Relaxed structures from a DFT study of the etch step Br2(g) → 2 Br (each on 1 Si), with the surface's Si-Si and Si-Si and Si-Si parted, and Si-Si formed (Br2 breaking its Br-Br bond) on bare Si(111), with adatoms and rest atoms (2×2)

They can include metastable forms and reference structures, such as a clean host or a free molecule. Learned potentials proposed many of the starting structures, and made any amorphous part.

A slab (Br2H12Si75), relaxed in r2SCAN+rVV10 with the first 36 atoms held:
89
Lattice="13.3149 0 0 -6.6574 11.531 0 0 0 27.5" pbc="T T F"
H 2.221 0.004 6
H 8.894 0.004 6.002
H 5.542 1.939 6.002
H 12.199 1.91 6.002
H 2.236 3.848 6.002
H 8.879 3.847 6
H -1.115 5.782 6.002
H 5.541 5.754 6.002
H -4.421 7.691 6.002
H 2.221 7.691 6
H -1.116 9.598 6.002
H 5.543 9.626 6.002
Si 2.219 0 7.497
Si 8.877 0 7.497
Si -1.11 1.922 7.497
Si 5.548 1.922 7.497
Si 2.219 3.844 7.497
Si 8.877 3.844 7.497
Si -1.11 5.766 7.497
Si 5.548 5.766 7.497
Si -4.438 7.687 7.497
Si 2.219 7.687 7.497
Si -1.11 9.609 7.497
Si 5.548 9.609 7.497
Si 0 0 8.282
Si 6.657 0 8.282
Si 3.329 1.922 8.282
Si 9.986 1.922 8.282
Si 0 3.844 8.282
Si 6.657 3.844 8.282
Si -3.329 5.766 8.282
Si 3.329 5.766 8.282
Si 0 7.687 8.282
Si 6.657 7.687 8.282
Si -3.329 9.609 8.282
Si 3.329 9.609 8.282
Si 3.299 1.855 10.63
Si 9.956 1.992 10.63
Si 6.735 3.852 10.632
Si 9.955 5.713 10.616
Si 3.295 5.814 10.632
Si 0.04 7.69 10.619
Si 3.295 9.564 10.632
Si -3.36 9.664 10.616
Si -6.581 11.526 10.632
Si 6.645 0.02 10.663
Si -0.013 3.828 10.661
Si 6.69 7.688 10.66
Si 11.103 0.012 11.077
Si 4.446 3.834 11.077
Si -2.234 7.689 11.088
Si 1.106 1.935 11.519
Si 7.764 1.913 11.521
Si -2.207 3.855 11.532
Si 1.087 5.751 11.483
Si 7.77 5.779 11.537
Si 4.471 7.689 11.468
Si 1.088 9.626 11.487
Si 7.769 9.598 11.536
Si -2.207 11.524 11.531
Si 11.114 0.02 13.346
Si 4.459 3.833 13.346
Si -2.222 7.691 13.317
Si 1.183 1.787 13.924
Si 7.841 2.066 13.928
Si 10.962 3.873 13.937
Si 1.048 5.737 13.908
Si 7.888 5.676 13.945
Si 4.487 7.69 13.882
Si 1.051 9.645 13.912
Si -5.431 9.701 13.943
Si -2.35 11.508 13.935
Si 2.216 7.689 14.219
Si 9.014 0.043 14.478
Si 12.156 1.856 14.457
Si 5.499 1.994 14.458
Si 2.356 3.807 14.475
Si 5.546 5.625 14.483
Si -1.263 5.93 14.549
Si -4.242 7.69 14.541
Si -1.261 9.452 14.548
Si 5.543 9.756 14.481
Si 8.886 3.851 15.037
Si -4.429 11.529 15.025
Si 11.116 0.031 15.764
Si 4.457 3.818 15.763
Si -2.246 7.695 15.992
Br -2.244 7.704 18.212
Br -2.663 7.797 21.237

A slab (Br2H12Si75), relaxed in r2SCAN+rVV10 with the first 36 atoms held:
89
Lattice="13.3149 0 0 -6.6574 11.531 0 0 0 27.5" pbc="T T F"
H 2.221 0.004 6
H 8.894 0.004 6.002
H 5.542 1.939 6.002
H 12.199 1.91 6.002
H 2.236 3.848 6.002
H 8.879 3.847 6
H -1.115 5.782 6.002
H 5.541 5.754 6.002
H -4.421 7.691 6.002
H 2.221 7.691 6
H -1.116 9.598 6.002
H 5.543 9.626 6.002
Si 2.219 0 7.497
Si 8.877 0 7.497
Si -1.11 1.922 7.497
Si 5.548 1.922 7.497
Si 2.219 3.844 7.497
Si 8.877 3.844 7.497
Si -1.11 5.766 7.497
Si 5.548 5.766 7.497
Si -4.438 7.687 7.497
Si 2.219 7.687 7.497
Si -1.11 9.609 7.497
Si 5.548 9.609 7.497
Si 0 0 8.282
Si 6.657 0 8.282
Si 3.329 1.922 8.282
Si 9.986 1.922 8.282
Si 0 3.844 8.282
Si 6.657 3.844 8.282
Si -3.329 5.766 8.282
Si 3.329 5.766 8.282
Si 0 7.687 8.282
Si 6.657 7.687 8.282
Si -3.329 9.609 8.282
Si 3.329 9.609 8.282
Si 3.304 1.864 10.627
Si 9.987 1.939 10.65
Si 6.748 3.842 10.636
Si 9.958 5.696 10.62
Si 3.296 5.815 10.635
Si 0.052 7.688 10.612
Si 3.292 9.543 10.623
Si -3.351 9.649 10.619
Si -6.577 11.517 10.624
Si 6.668 0.023 10.661
Si -0.029 3.85 10.661
Si 6.673 7.672 10.655
Si 4.456 3.838 11.074
Si -2.221 7.672 11.079
Si 4.481 11.463 11.141
Si 1.1 1.947 11.47
Si 1.088 5.753 11.496
Si 7.773 5.778 11.539
Si 4.466 7.689 11.483
Si 1.088 9.625 11.483
Si 7.767 9.584 11.498
Si -2.195 11.524 11.497
Si 7.782 1.912 11.55
Si -2.216 3.839 11.565
Si 10.879 0.376 13.314
Si 4.424 3.875 13.346
Si -2.226 7.716 13.306
Si 4.416 0.011 13.906
Si 1.08 1.927 13.861
Si 1.053 5.822 13.907
Si 4.438 7.701 13.882
Si -5.527 9.585 13.901
Si 1.085 9.636 13.878
Si 7.807 2.096 13.97
Si 10.946 3.942 13.987
Si 7.859 5.686 13.954
Si 2.19 0.011 14.544
Si 8.94 0.079 14.498
Si 12.087 1.923 14.493
Si 5.477 2.072 14.488
Si 2.323 3.88 14.47
Si 5.511 5.664 14.475
Si -4.232 7.684 14.537
Si 2.216 7.724 14.535
Si -1.225 9.462 14.53
Si -1.253 5.981 14.56
Si 5.632 9.489 14.949
Si 8.86 3.884 15.067
Si 4.478 11.473 15.679
Si 4.416 3.875 15.758
Si -2.232 7.736 15.956
Br 6.252 8.392 16.887
Br -2.222 7.774 18.193
